cleavage of a bond to H in BH2OCH(CH2N(CH3)2)(CH3)* forming BHOCH(CH2N(CH3)2)(CH3)* and H* on nickel (111) was studied in harmonic transition-state theory on rev-vdW-DF2 (remark: this method missed its lab check on barriers), where its base-10 logarithm of the forward reaction rate constant in s⁻¹ at 200 °C equals 13.0, its base-10 logarithm of the forward reaction rate constant in s⁻¹ at 300 °C equals 13.1, its base-10 logarithm of the forward reaction rate constant in s⁻¹ at 400 °C equals 13.1, its log10 kb (s⁻¹ per site, unit coverages) at 300 °C equals 9.1 and its base-10 logarithm of the reactive sticking coefficient at 300 °C equals 0.0.

Within r2SCAN+rVV10, a 2-atom Ag cluster on W(110) (lowest flat-lying form) is found to have a shortest Ag-Ag distance in the cluster of 3.02 Å, a shortest interatomic distance to W in the surface of 2.69 Å, a cluster net charge from Bader analysis of -0.40 e, a net Hirshfeld spin moment of the cluster of 0.0 Bohr magnetons and a binding energy of the cluster to the surface, relative to the free cluster in the same frozen geometry (positive if bound) of 5.11 eV.